Computed values

Formula & Symmetry & Case & Method & Remark & Result \\
\hline
Sc$_4$Co$_2$Au(0001) & R-3m, no. 166 & 14.2 Å film & PET-OMat-S (machine-learned potential) & - & surface energy 1.01 J/m² \\
CoAl$_3$(0001) & P6$_3$/mmc, no. 194 & 3.7 Å film & hybrid DFT (HSE06) & doubtful: it includes the strain energy of another functional's geometry & surface energy 1.77 J/m² \\
HfPdCu & I4mm & - & DFT-PBEsol & - & ΔH$_f$ -0.54 eV per atom \\
HfTa$_2$TiSe$_8$ & - & Se-site I ($\mathrm{I_{Se}}$) (site 1 of 8) in a sheet, 1 in 32 & DFT (r2SCAN) & - & lattice parameter a 3.599 Å; lattice parameter b 12.50 Å; thickness between the outermost atoms 3.506 Å; average nearest-neighbor distance at the 3-coordinate dopant site 2.986 Å; change in the in-plane area per atom 0.829 % \\